* Pb2HgH6 (I4/mmm, #139): r²SCAN heat of formation 0.5 eV atom⁻¹